formula  space group  case  functional  result
TaW4  I4/m  (100) surface, film thickness 17.8 Å  r2SCAN  near-Fermi-level density of states (DOS, window half-width ≈ 0.2 eV) 0.556 states/eV per atom
ScPtPdZn  I-4m2  -  rMS-RPBEl  near-Fermi-level density of states (DOS, window half-width ≈ 0.2 eV) 0.335 states/eV per atom; Fermi-surface average of v_F 6.400 10⁵ m/s
Hf2Zr3N4  P-3m1  (10-11) surface, 10.9 Å film  r2SCAN  near-Fermi-level density of states (DOS, window half-width ≈ 0.2 eV) 0.409 states/eV per atom
CaAuIn2  Cmcm  (001) surface, 11.3 Å film  PBEsol  near-Fermi-level density of states (DOS, window half-width ≈ 0.2 eV) 0.641 states/eV per atom
La3Si2C2  I4/mmm  (100) surface, film thickness 5.7 Å  HSE06  near-Fermi-level density of states (DOS, window half-width ≈ 0.2 eV) 0.611 states/eV per atom
La4Pd2Ag5  P2/m  (100) surface, 14.8 Å film  r2SCAN+SOC  near-Fermi-level density of states (DOS, window half-width ≈ 0.2 eV) 0.773 states/eV per atom
RhNi5Cu6  P2/m  (001) surface, film thickness 6.1 Å  PBEsol  near-Fermi-level density of states (DOS, window half-width ≈ 0.2 eV) 1.460 states/eV per atom; spin polarisation near the Fermi level -53.98 %; largest local magnetic moment (spin contribution) 0.458 μ_B
TaNiSi  Pnma  (100) surface, film thickness 6.2 Å  MVS  near-Fermi-level density of states (DOS, window half-width ≈ 0.2 eV) 0.873 states/eV per atom
Pd4Au3Sn  I4/mmm  -  r2SCAN+D3(BJ)  near-Fermi-level density of states (DOS, window half-width ≈ 0.2 eV) 0.356 states/eV per atom
Rh4Pt5Zn  P4/mmm  (101) surface, film thickness 5.4 Å  BEEF-vdW  near-Fermi-level density of states (DOS, window half-width ≈ 0.2 eV) 1.678 states/eV per atom
YRuSi  P4/nmm  (100) surface, 10.4 Å film  HISS  near-Fermi-level density of states (DOS, window half-width ≈ 0.2 eV) 0.647 states/eV per atom
CoNi2Si6  C2/m  (100) surface, film thickness 7.6 Å  LDA  near-Fermi-level density of states (DOS, window half-width ≈ 0.2 eV) 0.258 states/eV per atom
La2RuPd  Fm-3m  (110) surface, film thickness 5.0 Å  r2SCAN  near-Fermi-level density of states (DOS, window half-width ≈ 0.2 eV) 0.619 states/eV per atom
Mg2LaY2  Cmcm  (001) surface, film thickness 8.2 Å  r2SCAN  near-Fermi-level density of states (DOS, window half-width ≈ 0.2 eV) 1.269 states/eV per atom
Li2CaGe  Fm-3m  (110) surface, film thickness 9.3 Å  r2SCAN  near-Fermi-level density of states (DOS, window half-width ≈ 0.2 eV) 0.039 states/eV per atom
TaNb2W2Mo  Amm2  (010) surface, film thickness 6.8 Å  PBEsol  near-Fermi-level density of states (DOS, window half-width ≈ 0.2 eV) 0.991 states/eV per atom